[r2SCAN on HSE06 geometries] zircon-type hafnium(IV) silicate, defect pair of Ti at the Hf position and Y at the Hf position, charge 0, spin 1/2, about C1 symmetry, nucleus: Ti with 8 O at 1.96 to 2.57 Å, part of the defect, 2.18 Å from the atom with the most spin (remark: transition-metal guests' couplings missed their lab check; in a test radical the isotropic part was over 25% off the all-electron value): A_iso(⁴⁷Ti) = 4.88 MHz, dipolar hyperfine constant T for ⁴⁷Ti (A∥ = a_iso + 2T) = 0.17 MHz
[PBEsol on HSE06 geometries] tetragonal SrTiO3 (space group I4/mcm), Re on Ti's site, charge 0, spin 3/2, about C4h symmetry, nucleus: Ti with 6 O at 1.93 to 1.96 Å, 3.92 Å from the atom with the most spin, mean of 6 alike (remark: hardly checked against measurements for such a metal; much of the isotropic part may be the PAW potential's error; some of the distortion may be the host's own; the orbital term is left out, and may be large): A_iso(⁴⁷Ti) = 1.44 MHz
[r2SCAN on HSE06 geometries] anatase titanium(IV) oxide, Ni at the Ti position, charge +2, spin 1, about C2 symmetry, nucleus: Ti with 6 O at 1.81 to 2.16 Å, 2.16 Å from the atom with the most spin, mean of 2 alike (remark: hardly checked against measurements for such a metal; a lower, rearranged state exists; in a test radical the isotropic part was over 25% off the all-electron value): A_iso(⁴⁷Ti) = 1.59 MHz, dipolar hyperfine constant T for ⁴⁷Ti (A∥ = a_iso + 2T) = 0.07 MHz
[PBEsol on HSE06 geometries] HfO2 (hafnium(IV) oxide) (space group Pca2_1), defect pair of Si at the Hf position and Ti at the Hf position, charge -3, spin 3/2, about C1 symmetry, nucleus: Ti with 7 O at 2.19 to 2.40 Å, part of the defect and with the most spin (remark: transition-metal guests' couplings missed their lab check; a state with opposed spins is lower; the ground state is unsure; much of the isotropic part may be the PAW potential's error; the electron may be partly the host's own; the orbital term is left out, and may be large): A_iso(⁴⁷Ti) = 19.6 MHz
[DFT-HSE06] 4H-carborundum, defect pair of Ti at the Si position and a C self-interstitial, 4H polytype, charge +1, spin 1/2, on the quasi-cubic site of Si, about Cs symmetry, nucleus: Ti with 6 C at 1.98 to 2.59 Å, part of the defect, 2.31 Å from the atom with the most spin (remark: transition-metal guests' couplings missed their lab check; this charge is never the stable one; much of the isotropic part may be the PAW potential's error; the orbital term is left out, and may be large): A_iso(⁴⁷Ti) = 16.4 MHz
[DFT-HSE06] HfZrO4 (space group Pc), La on Hf's site next to Ti on Hf's site, polar orthorhombic phase, Hf and Zr in alternate (001) planes, charge 0, spin 1/2, about C1 symmetry, nucleus: Ti with 7 O at 1.86 to 2.40 Å, part of the defect, 2.16 Å from the atom with the most spin (remark: transition-metal guests' couplings missed their lab check; a lower, rearranged state exists; much of the isotropic part may be the PAW potential's error; the orbital term is left out, and may be large): A_iso(⁴⁷Ti) = 3.41 MHz
[PBEsol on HSE06 geometries] C (carbon) (space group Fd-3m), substitutional Ti, charge +1, spin 1/2, about C1 symmetry, nucleus: Ti with 12 C at 1.81 to 2.61 Å, part of the defect and with the most spin (remark: transition-metal guests' couplings missed their lab check; much of the isotropic part may be the PAW potential's error; the orbital term is left out, and may be large): A_iso(⁴⁷Ti) = 3.65 MHz